Simulation summary

BeU4Si3 (Pmm2, no. 25) was studied in the free ion's multiplets, where its free-ion μ_eff of the f ion at 300 K equals 3.8 μB. ZnEu2BaO5 (Immm, no. 71) was studied in the free ion's multiplets, where its free-ion μ_eff of the f ion at 300 K equals 3.1 μB. KEuPdO3 (C2/m) was studied in the free ion's multiplets, where its free-ion μ_eff of the f ion at 300 K equals 3.1 μB. Within the free ion's multiplets, uranium diboride (P6/mmm, no. 191) is found to have a free-ion μ_eff of the f ion at 300 K of 3.7 μB.